Calculated properties

* BiTeSe4 (P2/m): r2SCAN+rVV10 average interband contribution to Im(ε) in the 800–2500 nm range 5.8
* hafnium diphosphide (Pnma): r²SCAN average interband contribution to Im(ε) in the 800–2500 nm range 24
* La6P5Te (C2/m): r2SCAN+rVV10 average interband contribution to Im(ε) in the 800–2500 nm range 0.55
* Hf3Cu2In3 (P-62m): r²SCAN average interband contribution to Im(ε) in the 800–2500 nm range 33
* Ca2PtGe2Si (Fmmm): r²SCAN average interband contribution to Im(ε) in the 800–2500 nm range 19
* Sn4SeS5 (C2/m): r2SCAN+rVV10 average interband contribution to Im(ε) in the 800–2500 nm range 12
* La2Rh2Ga (Cmce): r²SCAN average interband contribution to Im(ε) in the 800–2500 nm range 32
* Cu2PdGeSe4 (I-42m): r²SCAN average interband contribution to Im(ε) in the 800–2500 nm range 15
* CeCoAl (C2/m): r²SCAN average interband contribution to Im(ε) in the 800–2500 nm range 30
* SrAuAs2 (Cmcm): r²SCAN average interband contribution to Im(ε) in the 800–2500 nm range 9.4
* Li2NiPdH6 (Fm-3m): r²SCAN average interband contribution to Im(ε) in the 800–2500 nm range 19
* ZrPtAl2 (Pnma): r²SCAN average interband contribution to Im(ε) in the 800–2500 nm range 29
* Sr2Au7Bi (P-4m2): r²SCAN average interband contribution to Im(ε) in the 800–2500 nm range 38
* Ag5Au4Al2 (P2/m): r²SCAN average interband contribution to Im(ε) in the 800–2500 nm range 47
* PdAs4 (P2_1/c): r²SCAN average interband contribution to Im(ε) in the 800–2500 nm range 20
* ScNi2P2 (I4/mmm): r²SCAN average interband contribution to Im(ε) in the 800–2500 nm range 31